According to the study of a defect (r²SCAN, against HSE06's band edges), interstitial N in CuZn2AlSe4 (I-42m) has a mid-gap defect formation energy in the most favourable chemical-potential limit of 3.84 eV and a ΔE$_f$ of the interstitial (E$_F$ at mid-gap, μ of the pure element) of 2.81 eV. According to the study of a defect (r²SCAN, against HSE06's band edges), a N interstitial defect (N$_{i}$) in Sc$_2$Se$_3$ (scandium(III) selenide) (Fddd, #70) has a mid-gap defect formation energy in the most favourable chemical-potential limit of 2.64 eV and a ΔE$_f$ of the interstitial (E$_F$ at mid-gap, μ of the pure element) of 1.61 eV. At the the study of a defect (r²SCAN, against HSE06's band edges) level, an O-site vacancy (V$_{O}$) in antifluorite dirubidium oxide shows a mid-gap defect formation energy in the most favourable chemical-potential limit of 0.88 eV. According to the study of a defect (r²SCAN, against HSE06's band edges), substitutional Fe on the Cu site (Fe$_{Cu}$) in Cu$_2$GeTeS$_2$ (Imm2, #44) has a mid-gap defect formation energy in the most favourable chemical-potential limit of 0.74 eV. At the the study of a defect (r²SCAN, against HSE06's band edges) level, Li on Al's site in CuZn2AlTe4 (I-42m) shows a mid-gap defect formation energy in the most favourable chemical-potential limit of 0.18 eV. At the the study of a defect (r²SCAN, against HSE06's band edges) level, substitutional Cu on the Ge site (Cu$_{Ge}$) in BaGe$_4$O$_9$ (barium tetragermanate) (P321, #150) shows a mid-gap defect formation energy in the most favourable chemical-potential limit of 1.70 eV. At the the study of a defect (r²SCAN+rVV10, against HSE06's band edges) level, substitutional N on the O site (N$_{O}$) in SnO (stannous oxide) (Pmn2$_1$, #31) shows a mid-gap defect formation energy in the most favourable chemical-potential limit of 1.69 eV. According to the study of a defect (r²SCAN+rVV10, against HSE06's band edges), substitutional Li on the Zn site (Li$_{Zn}$) in ZnInAsSe (R3m, #160) has a mid-gap defect formation energy in the most favourable chemical-potential limit of 0.15 eV. At the the study of a defect (r²SCAN, against HSE06's band edges, with one trapped carrier's self-interaction removed) level, substitutional Li on the Mg site (Li$_{Mg}$) in MgPdF$_6$ (R$\bar{3}$, #148) shows a mid-gap defect formation energy in the most favourable chemical-potential limit of 0.90 eV. At the the study of a defect (r²SCAN, against HSE06's band edges) level, a S interstitial defect (S$_{i}$) in c-zirconium(IV) nitride shows a mid-gap defect formation energy in the most favourable chemical-potential limit of 7.60 eV and a ΔE$_f$ of the interstitial (E$_F$ at mid-gap, μ of the pure element) of 5.98 eV. According to the study of a defect (r²SCAN+rVV10, against HSE06's band edges), a He interstitial defect (He$_{i}$) in In$_2$SnS (I$\bar{4}$2d, #122) has a mid-gap defect formation energy in the most favourable chemical-potential limit of 0.49 eV and a ΔE$_f$ of the interstitial (E$_F$ at mid-gap, μ of the pure element) of 0.49 eV. At the the study of a defect (r²SCAN+rVV10, against HSE06's band edges) level, As on Te's site in In7Te10 (R32) shows a mid-gap defect formation energy in the most favourable chemical-potential limit of 0.82 eV. According to the study of a defect (r²SCAN, against HSE06's band edges), substitutional Cr on the Sn site (Cr$_{Sn}$) in Ca$_2$SnO$_4$ (calcium orthostannate) (Pbam, #55) has a mid-gap defect formation energy in the most favourable chemical-potential limit of 0.57 eV. According to the study of a defect (r²SCAN, against HSE06's band edges), substitutional Al on the Ge site (Al$_{Ge}$) in Ag$_2$CdGeS$_4$ (Pna2$_1$, #33) has a mid-gap defect formation energy in the most favourable chemical-potential limit of 0.32 eV. According to the study of a defect (r²SCAN, against HSE06's band edges), Mg on Sc's site in Ba5Sc6O14 (Cmc21) has a mid-gap defect formation energy in the most favourable chemical-potential limit of -0.11 eV. According to the study of a defect (r²SCAN, against HSE06's band edges, with one trapped carrier's self-interaction removed), interstitial Zn in GaNb3O9 (Pmc21) has a mid-gap defect formation energy in the most favourable chemical-potential limit of -2.48 eV and a ΔE$_f$ of the interstitial (E$_F$ at mid-gap, μ of the pure element) of -2.91 eV.